First-principles data

When SnPbGe₅Se₅Te₂ (space group Imm2) is calculated with HSE06 (remark: doubtful: it includes the strain energy of another functional's geometry), the enthalpy of mixing ΔH_mix from the Imm2 end members Sn₂Ge₅Se₅Te₂ and Pb₂Ge₅Se₅Te₂ is 1.009 meV/atom.